Task: estimate the LDA result for a (111) surface slab of Ni (approximately 10 Å thick, with Ag on the outermost Ni sites).
Answer: net magnetic moment μ 0.32 Bohr magnetons per atom

Task: estimate the r2SCAN result for Hf4Sn2SiGeO16 (P-4m2).
Answer: directional harmonic mean hole mass ⟨1/mh*⟩⁻¹ 1.515 mₑ